First-principles data

Ga2AlNSb2 (space group Imm2)
functional: GGA-PBEsol
density of states N(E) averaged over approximately EF ± 0.2 eV: 0.137 states/eV per atom

BaSeBr (space group Immm), uniaxial ε_[010] = -4.5%, ε⊥ = 0
functional: GGA-PBEsol
total (electronic + ionic) dielectric constant: 7

Ca3PBr3 (space group Pm-3m)
functional: r2SCAN meta-GGA
E_form: -2.1 eV per atom

CdY3N (space group Pmmm)
functional: DFT-LDA
density of states N(E) averaged over approximately EF ± 0.2 eV: 0.710 states/eV per atom

HfZr2S2Se2Te2 (space group Cm), -1.2% biaxial strain in the (001) plane
functional: HISS
density of states N(E) averaged over approximately EF ± 0.2 eV: 0.037 states/eV per atom

HfTiO4 (space group I41md)
functional: HSE06 hybrid DFT
calculated electronic band gap: 4.0 eV
measured: HfTiO4 (orthorhombic, Pbcn): optical gap = 3.42 eV (film, annealed, indirect allowed transition, XPS Hf:Ti 0.38:0.62, optical absorption)

Au2HgGeTe4 (space group I-42m), uniaxial ε_[100] = +1%, ε⊥ = 0
functional: r2SCAN meta-GGA
lowest zone-center optical phonon frequency (negative if imaginary): 10.78 cm^-1

CsTlTiF6 (space group P312), on the lattice of CsTlZrF6
functional: B3PW91
calculated direct gap Eg,dir: 6.015 eV

ordered Fe3Sn0.5Si0.5 (space group P4/mmm)
functional: r2SCAN meta-GGA
remark: doubtful: it relaxed to a cell whose proportions differ from the given one's by over 8%; without LO-TO splitting
highest optical phonon frequency at Γ: 336 cm^-1

AlSbO4 (space group Cmcm)
functional: evGW@r2SCAN
calculated direct gap Eg,dir: 4.452 eV

Y2Se3 (space group P2_1/m)
functional: PET-OMAD-S (machine-learned potential)
lowest zone-center optical phonon frequency (negative if imaginary): 50.05 cm^-1

Zr2PtPd (space group Amm2)
functional: BEEF-vdW
V/N: 19 A^3/atom

ordered PbCdS1.5Se0.5 (space group R-3m), shear strain of +2.4% between the [1-100] and [0001] directions
functional: GGA-PBEsol
calculated direct gap Eg,dir: 0.799 eV

ordered Zn0.5Hg0.5Sn0.5Ge0.5P2 (space group I-4)
functional: SCAN
hole effective mass mh* harmonically averaged over directions: 0.140 mₑ

ordered ZnGe0.5Si0.5N2 (space group I-4)
functional: HSE06 hybrid DFT
calculated electronic band gap: 4.0 eV

Tl2ZrCl4Br2 (space group C2/m)
functional: SOGGA
mean high-frequency relative permittivity: 4.126
zero-frequency electronic refractive index (directional average): 2.031